Calculated properties

delafossite AgInO$_{2}$ [R$\bar{3}$m], substitutional Nb on the Ag site ($\mathrm{Nb_{Ag}}$), 1/7 substitution | WC (remark: doubtful: the moment doesn't fit the electron count, so bands are partly filled on this k-mesh) | net spin magnetization integrated over the cell: 2.583 μB | maximum local spin moment: 1.812 μB
Cd$_{4}$Hg$_{3}$SeTe$_{6}$ [P1], neutral Te vacancy defect ($\mathrm{Vac_{Te}}$) (site 3 of 6), 28 atoms per supercell, pure elements as reference | N12 (remark: doubtful: it includes the strain energy of another functional's geometry) | formation energy: 1.56 eV
Pd$_{5}$AgZn$_{4}$ [P4/mmm] | MACE-MPA-0 (machine-learned potential) | atomic volume: 14.9 A^3/atom
ordered GeS$_{0.4}$Se$_{0.4}$Te$_{0.2}$ [R3m] | GGA-PBEsol (remark: without LO-TO splitting) | ω$_{max}$(Γ): 248 1/cm
ordered BeZnS$_{1.6}$Te$_{0.4}$ [Cm], substitutional Cu on the Zn site ($\mathrm{Cu_{Zn}}$) (site 3 of 5), 1/10 substitution | r²SCAN (remark: doubtful) | net spin magnetization integrated over the cell: 0.331 μB | maximum local spin moment: 0.048 μB
Rh$_{2}$PtNi [P4/mmm], substitutional Cu on the Ni site ($\mathrm{Cu_{Ni}}$), 1/8 substitution | GGA-PBEsol | energy of substitution: 0.14 eV
Sc$_{4}$Sb$_{3}$S [Cmmm] | PET-MAD-S 1.6 (machine-learned potential) | atomic volume: 23.6 A^3/atom
(11$\bar{2}$0) Ag$_{5}$Al$_{3}$ surface [R3m], 7.3 Å thick film | r2SCAN+D3(BJ)-ATM (remark: doubtful: it includes the strain energy of another functional's geometry) | specific surface energy: 1.23 J m-2
NiC$_{2}$N$_{2}$S$_{2}$ [C2/m], neutral C self-interstitial ($\mathrm{C_{i}}$), 42 atoms/cell | PBEsol+SOC | net spin magnetization integrated over the cell: 9.991 μB | maximum local spin moment: 1.286 μB | magnitude of the largest atomic orbital magnetic moment: 0.103 μB
UPdSb$_{2}$ [P4/nmm], neutral Pd self-interstitial ($\mathrm{Pd_{i}}$), 32 atoms per supercell, pure elements as reference | mBEEF (remark: doubtful: it includes the strain energy of another functional's geometry) | formation energy: -0.13 eV
AcPtI, substitutional Br on the I site ($\mathrm{Br_{I}}$) in a sheet, with 25% bromine | HSE | mean dopant–neighbour distance over the 3 closest atoms: 3.230 angstrom
Pd$_{5}$CdP [P4/mmm], substitutional As on the P site ($\mathrm{As_{P}}$), 1/4 substitution | HSE | density of states N(E) averaged over approximately E$_{F}$ ± 0.4 eV: 0.258 states/eV per atom
ScGeSb$_{3}$Te$_{7}$ [P3m1], substitutional Si on the Sb site ($\mathrm{Si_{Sb}}$) (site 3 of 3), 1/9 substitution | vdW-DF2 (remark: doubtful: the moment doesn't fit the electron count, so bands are partly filled on this k-mesh) | net spin magnetization integrated over the cell: 0.558 μB | maximum local spin moment: 0.058 μB
Rb3NbS2Te2 [Fmm2] | HSE | arithmetic mean of the Voigt and Reuss shear moduli: 5.46 GPa | isotropic Young's modulus in the Voigt–Reuss–Hill (VRH) scheme: 14.28 GPa | Hill-averaged Poisson ratio: 0.307 | longitudinal sound velocity v$_{l}$ (polycrystalline): 2.369 km s⁻¹ | aggregate shear-wave velocity V$_{S}$: 1.251 km s⁻¹ | Debye temperature from elastic constants: 122.0 K
NaCu$_{3}$ZrTeSeS$_{2}$ [Cm] | GW (G0W0 from r2SCAN) | calculated bandgap: 2.10 eV
SnTe2 [P63mc], Sb substituting for Te (site 1 of 2), 1 in 16 | r2SCAN-L | density of states N(E) averaged over approximately E$_{F}$ ± 0.4 eV: 0.480 states/eV per atom